Calculated properties

DFT-r2SCAN predicts that CuRu4Ti3 (space group R-3m, no. 166) has an electron-phonon resistivity at 300 K of 27.2 μΩ·cm.